Computed values

Task: estimate the r²SCAN+SOC result for a (101) slab of Sr<sub>2</sub>Sb<sub>2</sub>Te (space group I4/mmm) (thickness t = 16.6 Å).
Answer: conduction band minimum below the vacuum level 2.58 eV

Task: estimate the PET-OMAD-S (machine-learned potential) result for Se-site Cl (Cl<sub>Se</sub>) in silver indium selenide (AgInSe<sub>2</sub>) (space group R-3m) (1/26 substitution).
Answer: substitutional energy -0.76 eV

Task: estimate the DFT-LDA result for a 2D sheet of TiSTe (space group R-3m) (thickness of 3 layers) (remark: doubtful).
Answer: E<sub>vac</sub> − E<sub>F</sub> 4.98 eV

Q: What does BLYP give for a neutral Ge vacancy in Mn2CuGe (space group P4/mmm) (32-atom cell)?
A: The density of states within about 0.4 eV of the Fermi energy is 0.802 states/eV per atom, the spin polarization ratio near the Fermi energy is -31.57 % and the maximum atom-resolved spin moment is 2.832 μ_B.

Q: What does HSE06 hybrid DFT give for a (010) slab of ordered Sc<sub>0.25</sub>In<sub>0.5</sub>Ga<sub>0.25</sub>N (space group Cm) (thickness t = 8.0 Å) (remark: doubtful: the k-mesh, or the interpolation on it, may be too coarse)?
A: The computed E<sub>g</sub> is 0.25 eV.

Q: What does r2SCAN meta-GGA give for Au substituting for Pd (next to 2 Mn, 2 Ni and 8 Pd) in MnPd6Ni (space group P4/mmm) (1 in 24) (remark: doubtful: the cells may be in different spin or electronic states, so their differences needn't come from the stated change)?
A: The substitutional energy is -0.28 eV.

Q: What does MN15-L give for Al-site Pb (Pb<sub>Al</sub>) in ordered YSc<sub>0.5</sub>Al<sub>0.5</sub>N<sub>2</sub> (space group I-4) (1/4 substitution)?
A: The computed maximum gap around the Fermi energy is 1.047 eV and the computed energy gap between occupied and unoccupied states is 0.000 eV.

Q: What does HISS give for a (100) slab of ordered In<sub>0.8</sub>Al<sub>0.2</sub>P<sub>0.2</sub>Sb<sub>0.8</sub> (space group Imm2) (thickness t = 4.4 Å)?
A: The computed E<sub>g</sub> is 1.99 eV.

Q: What does DFT-LDA give for Cu<sub>5</sub>SbAs<sub>2</sub>Se<sub>8</sub> (space group P1) (closely spaced dopants) (remark: doubtful: it includes the strain energy of another functional's geometry)?
A: The energy change ΔE on forming the pair from isolated defects is -0.781 eV.

Task: estimate the r2SCAN meta-GGA result for Sc2Pt11AuIn2 (space group I4/mmm).
Answer: density of states within about 0.4 eV of the Fermi energy 0.528 states/eV per atom

Task: estimate the r2SCAN meta-GGA result for a neutral In antisite on the Sb site (In<sub>Sb</sub>) in ordered InP<sub>0.75</sub>Sb<sub>0.25</sub> (space group Pmm2) (32-atom supercell, elemental reference states).
Answer: formation enthalpy 1.51 eV

Q: What does PET-OMat-S (machine-learned potential) give for a neutral Hf vacancy in HfTa2MoC4 (space group I-4m2) (32-atom cell, from the pure elements)?
A: The formation enthalpy is 4.87 eV.

Task: estimate the HSE06 hybrid DFT result for Pd<sub>2</sub>In (space group Pnma).
Answer: density of states within about 0.4 eV of the Fermi energy 0.307 states/eV per atom

Q: What does HSE06 hybrid DFT give for Zn3MoN4 (space group Pmn21)?
A: The computed maximum gap around the Fermi energy is 3.280 eV and the computed energy gap between occupied and unoccupied states is 3.280 eV.

Q: What does DFT (PBEsol) give for P substituting for As in Ga4N3As (space group Pm) (1 in 4)?
A: The substitutional energy is -0.70 eV.

Task: estimate the rVV10 result for I-site Se (Se<sub>I</sub>) (2-fold site) in PtPbBi<sub>6</sub>I<sub>12</sub> (space group R-3) (1/24 substitution) (remark: doubtful).
Answer: substitutional energy 0.89 eV